With HSEsol, we obtain for MoPd2 (I4/mmm) (on the lattice of TaPd2) a DOS near E$_F$ (about ±0.2 eV) of 0.557 states/eV per atom and a Fermi-surface average of v$_F$ of 2.835 10⁵ m/s.
Calculations on ZrTaSnSe$_6$ (#156) with SCAN+rVV10 yield a DOS near E$_F$ (about ±0.2 eV) of 0.287 states/eV per atom.
With r²SCAN, we obtain for InBPSb (#160) a DOS near E$_F$ (about ±0.2 eV) of 0.211 states/eV per atom.
With r²SCAN, we obtain for Ni3Ge (I4/mmm) a DOS near E$_F$ (about ±0.2 eV) of 0.637 states/eV per atom, a Fermi-surface average of v$_F$ of 3.805 10⁵ m/s, a directionally averaged bare plasma frequency of 5.314 eV, an unscreened plasma energy in the basal plane of 4.527 eV, a free-carrier plasma energy in the c direction of 6.612 eV and a direction-averaged ρλ of 8.586 10⁻¹⁶ Ω m².
With LDA, we obtain for WMoTaC3 (P-6) a DOS near E$_F$ (about ±0.2 eV) of 0.397 states/eV per atom.
With HSE, we obtain for BaAg$_3$Ge (#107) (with the lattice vectors of BaAg$_3$Pb) a DOS near E$_F$ (about ±0.2 eV) of 0.393 states/eV per atom.
Calculations on MnIr$_2$ (#65) with OFR2 yield a DOS near E$_F$ (about ±0.2 eV) of 0.952 states/eV per atom, a DOS spin polarization near E$_F$ of 54.32 % and a largest local magnetic moment (spin contribution) of 3.009 μB.
Calculations on BaAlIn$_3$ (#107) (with the lattice vectors of BaMgIn$_3$) with r²SCAN yield a DOS near E$_F$ (about ±0.2 eV) of 0.282 states/eV per atom, a directionally averaged bare plasma frequency of 4.026 eV, an unscreened plasma energy in the basal plane of 4.668 eV, a direction-averaged ρλ of 28.16 10⁻¹⁶ Ω m², a product of resistivity and electron mean free path in the ab plane of 21.66 10⁻¹⁶ Ω m² and a ρλ figure of merit for c-axis transport of 70.45 10⁻¹⁶ Ω m².
With rVV10, we obtain for ZrNbV$_4$ (#216) a DOS near E$_F$ (about ±0.2 eV) of 1.892 states/eV per atom.
Calculations on MoSi$_2$ (#123) (with the lattice vectors of FeSi$_2$) with GGA-PBEsol yield a DOS near E$_F$ (about ±0.2 eV) of 0.648 states/eV per atom and a Fermi-surface average of v$_F$ of 3.890 10⁵ m/s.
Calculations on Mn$_3$Al$_2$Sn (#164) with SCAN yield a DOS near E$_F$ (about ±0.2 eV) of 0.628 states/eV per atom, a DOS spin polarization near E$_F$ of -59.90 % and a largest local magnetic moment (spin contribution) of 3.222 μB.
Calculations on TiTaMnPt (F-43m) with HSE yield a DOS near E$_F$ (about ±0.2 eV) of 0.876 states/eV per atom and a Fermi-surface average of v$_F$ of 3.594 10⁵ m/s.
Calculations on Pd$_5$CdAs (#123) with rVV10 yield a DOS near E$_F$ (about ±0.2 eV) of 0.368 states/eV per atom.
With GGA-PBEsol, we obtain for PdSnF$_6$ (#148) (ε$_{biax}$ = +0.75% in the (0001) plane) a DOS near E$_F$ (about ±0.2 eV) of 0.639 states/eV per atom, a strain energy per atom of 0.014 meV atom⁻¹ and an average in-plane stress (σ$_{xx}$ + σ$_{yy}$)/2 (tensile > 0) of 0.077 GPa.
With WC, we obtain for IrPd$_3$Al$_4$ (#123) a DOS near E$_F$ (about ±0.2 eV) of 0.282 states/eV per atom.
Calculations on AlGe (#8) with LAK yield a DOS near E$_F$ (about ±0.2 eV) of 0.188 states/eV per atom and a Fermi-surface average of v$_F$ of 11.21 10⁵ m/s.